Computed values

RPBE//r²SCAN+rVV10 gives the etch step (*O)2SiF2 + HF(g) + H2O(g) → (*O)SiF3 + *OH + H2O(g) (HF breaking the Si-O back bond, with H2O as the proton's relay; once the site has reacted with 1 HF) on α-quartz SiO2(10-10) with 7.6 vicinal silanols per nm² (1.31 nm² cell) (remark: not checked against measurements) a pre-reaction coadsorption energy of the two molecules (negative values indicate binding) of -0.81 eV, a ΣE(isolated products) − ΣE(isolated reactants) of -0.11 eV, a net energy change from separated reactants to separated products at the best site located of -0.34 eV and a final-state energy relative to the separated reactants (products still adsorbed) of 0.39 eV.

HSE06-D3(BJ)//r²SCAN+rVV10 gives the etch step (*N)2(*NH)SiCl + HF(g) + HF(g) → (*N)(*NH)SiClF + *NH + HF(g) (HF breaking the Si-N back bond (to *N), with a second HF as the proton's relay) on β-Si3N4(0001) surface with 6.0 Cl atoms and 6.0 NH groups per nm² (1.50 nm² cell) (remark: not checked against measurements) a pre-reaction coadsorption energy of the two molecules (negative values indicate binding) of -0.51 eV, a ΣE(isolated products) − ΣE(isolated reactants) of 0.43 eV, a net energy change from separated reactants to separated products at the best site located of 0.14 eV and a final-state energy relative to the separated reactants (products still adsorbed) of 0.22 eV.